formula; case; method; A(¹³C) principal value (smallest in magnitude) [MHz]; middle principal component of the carbon-13 HFC tensor (ordered by magnitude) [MHz]; ¹³C hyperfine principal value Azz (largest in magnitude) [MHz]; core-polarization contribution to the ¹³C isotropic hyperfine coupling constant [MHz]
4H-SiC; Os replacing Si, 4H polytype, charge +1, spin 1/2, on the quasi-cubic site of Si, about Cs symmetry, nucleus: C with 3 Si at 1.90 Å and 1 Os at 1.97 Å, 1.97 Å from the atom with the most spin; HSE06; -3.26; -12.8; -14.0; -1.48